Calculated properties

Q: What does RPBE on rescaled rev-vdW-DF2 geometries give for a single O-for-Mo substitution 5.0 Å under the terminating Si plane of tetragonal MoSi₂(112) (O does not stay on-site when relaxed) (remark: the same calculation in rev-vdW-DF2 missed its lab check on pure metals)?
A: The substitution energy (O taken from gaseous H2O minus H2, Mo returned to solid Mo) is 4.18 eV.

Q: What does r2SCAN give for interstitial C in NiSi (Pnma) (remark: not checked against measurements)?
A: The formation energy relative to that of C's most stable site (extreme Ni-rich limit, where a native defect costs no energy) is 0.90 eV, the formation energy relative to that of C's most stable site (extreme Si-rich limit, where a native defect costs no energy) is 1.76 eV and the formation energy relative to that of C's most stable site (chemical potentials midway between their two extremes) is 0.71 eV.

Q: What does ωB97X-D3(BJ) give for gaseous PH2(NH2) (name: aminophosphine)?
A: The Hirshfeld charge on the P atom is 0.08 e, the Hirshfeld charge on each lone H on the central P is -0.03 e and the Hirshfeld charge on the amido ligand is -0.04 e.

Task: estimate the r2SCAN result for hydrogen interstitial (H_i) in a-In-Ga-Zn-O with In:Ga:Zn = 1:3:6 (q = +1, O–H group with O–Zn = 1.97, 2.07 Å, O–In = 2.34 Å, H···O = 1.77 Å to the next O) (remark: a learned potential made the glass; this method's wavenumbers just missed their lab check).
Answer: harmonic O-H stretch wavenumber 3180 cm-1, O-H bond length 0.993 Å and Bader charge of H 0.60 e

Task: estimate the B3LYP-D4/C-PCM result for Si–Si bond rupture in aqueous medium with HF₂⁻ as the etching species (silicon represented by the cluster Si(OH)₃–SiH₃) (no further explicit waters, etchant at 1 mol/L, associative path) (remark: this method missed its lab check; B3LYP-D4 and ωB97M-V disagree, so the saddle may be misplaced; with so few waters the separated reactants lie too high, so the etchant seems too reactive).
Answer: Gibbs energy rise at 25 °C (between the two points that set ωB97M-V's barrier) 70.9 kJ/mol

Q: What does r²SCAN with semicore states give for an O atom (bonded to 2 In and 1 Zn at 1.95 to 2.11 Å) in amorphous InZnO_x (In/Zn = 1/1) (quenched sample no. 1, free of defects) (remark: such values missed their lab check; a learned potential made the glass)?
A: The quadrupole coupling C_Q of ¹⁷O is 3.46 MHz.

Q: What does ωB97M(2)//PBE0-D3(BJ) give for the gas-phase reaction [BeBr2]2 → 2 BeBr2 (remark: not checked against measurements)?
A: The dissociation enthalpy at 298 K is 97.2 kJ/mol.

Task: estimate the HSE06 on r²SCAN geometries result for an O atom (bonded to 2 In and 1 Zn; 3.73 Å from the defect) at an O vacancy (charge 0; the missing O was bonded to 2 In and 1 Zn; nearest metals Zn at 1.7 Å, In at 1.8 Å, In at 2.3 Å, Ga at 3.2 Å and Ga at 3.2 Å) in melt-quenched amorphous InGaZnO₄ (quench rate 270 K/ps) (remark: such values missed their lab check; a learned potential made the glass).
Answer: quadrupole coupling C_Q of ¹⁷O 3.82 MHz

Task: estimate the r2SCAN result for Al on Si's site next to C on Si's site in diamond cubic Si (Fd-3m) (charge -1, C3v symmetry, local vibrational mode: the 2nd highest of 2).
Answer: isotope shift of the harmonic wavenumber (¹³C in place of ¹²C at the defect's C) -18.1 cm-1

Q: What does CCSD(T)//ωB97X-D3(BJ) give for dissociative electron capture by gaseous CHF₂CHF to give C₂HF₃ + H⁻ (parent molecule: 1,2,2-trifluoroethyl radical) (remark: not checked against measurements)?
A: The thermochemical threshold energy at 0 K is 1.10 eV.

Task: estimate the r2SCAN result for Mn solute at the Σ13(510)[001] symmetric tilt grain boundary of fcc Cu (Cu-site substitution, solute areal density 3.07 nm⁻²).
Answer: shortest Mn-Cu distance 2.64 Å, Bader charge of the Mn solute 0.82 e, expansion normal to the boundary, relative to the clean one 0.04 Å and magnetic moment of the Mn solute 4.19 μB

Task: estimate the transition-state theory on r²SCAN+rVV10 result for the reaction [C5H7O2]* + HfCp(OMe)3 → OMe* + [C5H7O2]Hf(C5H5)(OMe)2* (HfCp(OMe)3 = (cyclopentadienyl)trimethoxohafnium) at a full inhibitor layer of acetylacetone (enol) (bound by Hacac → C5H7O2* + ½ H2; 2.7 per nm²) on W(110) (clean surface) (1.48 nm² periodic slab, gas held at 10 Pa) (remark: not checked against measurements; with estimated vibrations).
Answer: log10 of the prefactor of the reaction from the adsorbed state in s⁻¹ (250 °C) 7.1 and log10 of the rate constant of the reaction from the adsorbed state in s⁻¹ (250 °C) -12.5

Q: What does PBE0-D3(BJ)//ωB97X-D3(BJ) give for gaseous SeO (name: selenium monoxide) (remark: the singlet is spin-contaminated, so the true gap is probably about twice this)?
A: The electronic energy of the singlet relative to the triplet is 0.31 eV.

Q: What does HSE06//r²SCAN+rVV10 give for the reaction H2O(g) → O(surface) + H2(g) on Si₀.₅Ge₀.₅(100) with 1.6 O atoms per nm² adsorbed onto its 2×1 phase of doubly Cl-occupied dimers (one Cl on each atom) (A = 1.23 nm² per surface cell) (remark: r2SCAN+rVV10 missed its lab check on metals; a rebuilt layer, which a real surface needn't reach; one random arrangement of the alloy)?
A: The mean reaction energy (from zero up to this coverage) is -0.88 eV.

Q: What does ωB97M-V//ωB97X-D3(BJ) give for the gas-phase dissociation Ir(CO)(PMe3)⁻ → Ir(CO)⁻ + PMe3 (remark: not checked against measurements; includes a large, rough spin-orbit shift)?
A: The dissociation energy at 0 K is 1.99 eV.

Task: estimate the CCSD(T)//ωB97X-D3(BJ) result for electron-impact ion-pair formation from gas-phase CHF₂OCH₃ yielding CHF₂⁻ and rearranged OCH₃⁺ (parent molecule: difluoromethyl methyl ether) (remark: not checked against measurements).
Answer: thermochemical threshold energy at 0 K 10.78 eV

Task: estimate the HSE06 result for an interstitial boron atom in rutile stannic oxide.
Answer: distance from the B atom to its nearest neighbour, O (charge +3) 1.50 Å

Task: estimate the HSE06 on r²SCAN geometries result for an O atom (bonded to 3 In and 1 Zn; 3.35 Å from the defect) at interstitial H (charge -1; as a hydroxyl; nearest metals In at 2.6 Å, In at 2.8 Å, Zn at 2.8 Å, In at 2.9 Å and Zn at 3.0 Å) in amorphous In-Ga-Zn-O (In:Ga:Zn = 4:2:3) (remark: such values missed their lab check; a learned potential made the glass; it may ionize in a larger cell; metals trap two of the electrons, and in HSE06 such forms are almost never as stable as charge +1).
Answer: quadrupole coupling C_Q of ¹⁷O 2.78 MHz

Task: estimate the HSE06-D3(BJ)//r²SCAN+rVV10 result for the reaction Zr* + 4 F* + 2 Al(CH3)3(g) → ZrF2(CH3)2(g) + 2 AlF(CH3)2(g) at the added Zr atom (originally bonded to 6 F) on β-ZrF₄(100) with one added ZrF₄ unit (A = 1.54 nm² per surface cell) (remark: r2SCAN+rVV10 missed its lab check on which materials etch).
Answer: overall reaction energy per atom removed 2.18 eV

Task: estimate the rev-vdW-DF2 with HSE06 band edges result for Mo on Al's site in InAl7N8 (Cm) (an ordered alloy, on the 4b site with 4 N neighbours at a mean 1.90 Å, with the pure elements as reservoirs) (remark: not checked against measurements).
Answer: formation energy with Fermi level in mid gap 4.33 eV and most stable charge with Fermi level in mid gap 1 e

Task: estimate the rev-vdW-DF2//r²SCAN+rVV10 result for tetrakis(dimethylamido)titanium adsorbed on a full inhibitor layer of aniline (bound by aniline + OH* → C6H6N* + H2O; 2.7 per nm²), less one molecule per cell, on amorphous TiO2 with 4.1 OH per nm² (1.46 nm² cell) (remark: not checked against measurements; one patch of a glass that a learned potential made).
Answer: molecular adsorption energy (negative if bound) -1.23 eV

Q: What does r²SCAN+rVV10 give for an antiparallel bilayer of SnS2 with its upper layer shifted 1/6 of the cell's long diagonal from AbC CbA stacking (at +2% biaxial strain, sites lettered from the bottom, anions in capitals, AbC AcB is at 1/3) (remark: not checked against measurements)?
A: The energy relative to AbC AcB stacking is 53.71 meV per unit cell, the interlayer spacing between the facing atomic planes is 3.493 Å and the electrostatic potential step (vacuum above minus below) is 0.8 mV.

Q: What does scalar-relativistic PBE0 give for a neutral Pd atom interacting with a neutral Ta atom in vacuum (lowest electronic state obtained, classical binary collision, repulsive part of the potential only, energy in the centre-of-mass frame) (remark: not checked against measurements)?
A: The momentum-transfer cross section (at 100 eV) is 4.85 Å², the momentum-transfer cross section (at 300 eV) is 3.27 Å², the momentum-transfer cross section (at 1000 eV) is 1.95 Å² and the momentum-transfer cross section (at 3000 eV) is 1.11 Å².

Q: What does transition-state theory on ωB97M-V//r²SCAN+rVV10 give for tricarbonyl(trimethylenemethane)ruthenium adsorbed on a full inhibitor layer of acetic acid (bound by AcOH + OH* → C2H3O2* + H2O; 4.5 per nm²) on hydroxylated monoclinic ZrO2(-111), with 4.5 bridging OH per nm² (1.33 nm² cell) (remark: not checked against measurements; with estimated vibrations)?
A: The Arrhenius activation energy of molecular desorption (250 °C) is 0.78 eV, the log10 of the rate constant of molecular desorption in s⁻¹ (150 °C) is 8.5, the log10 of the rate constant of molecular desorption in s⁻¹ (250 °C) is 10.3 and the log10 of the rate constant of molecular desorption in s⁻¹ (350 °C) is 11.5.